Calculated properties

compound & case & theory & remark & result \\
\hline
loss of one H atom from adsorbed CCHCHCHCC to the Mo(321) surface, leaving CCCHCHCC* and H* & - & optB88-vdW//rev-vdW-DF2 & not checked against measurements & reaction energy relative to isolated adsorbed species, without coadsorbate interactions -0.16 eV \\
reaction Ru(dmpd)* → Ru(CH3C(CH)CHC(CH2)CH3)* + H* on Ru(10-15) & dmpd: 2,4-dimethylpentadienyl & rev-vdW-DF2 & this method puts whole depositions too far uphill & reaction energy relative to isolated adsorbed species, without coadsorbate interactions -0.47 eV \\
amorphous SiO$_2$ terminated with free OH groups at 1.4 per nm² & etch step (*O)3SiF + HF(g) + HF(g) → (*O)2SiF2 + *OH + HF(g) (HF breaking the Si-O back bond, with a second HF as the proton's relay), reacting Si: initial d(Si-F) = 1.58 Å, d(Si-O) = 1.63, 1.63, 1.65 Å, 1.65 Å bond broken, 1.45 nm² supercell & r²SCAN+rVV10 & not checked against measurements; one patch of a glass that a learned potential made; one site of one small amorphous model; the surface is metastable, as it has a lower form & rxn energy (sep. reactants → sep. products, best site found) -2.17 eV \\
H$_2$ dissociation (H$_2$* → 2 H*) on Rh(111) with 2.5 preadsorbed Cp ligands per nm² & slab cell with a surface area of 1.57 nm² & rev-vdW-DF2 & not checked against measurements; an adsorbed state may be short-lived & reaction energy relative to isolated adsorbed species, without coadsorbate interactions -0.69 eV \\